DFT results

crystal  space group  theory  V/N [Å³/atom]
BaTiBi3  P63/mmc  PET-OMAD-S (machine-learned potential)  30.1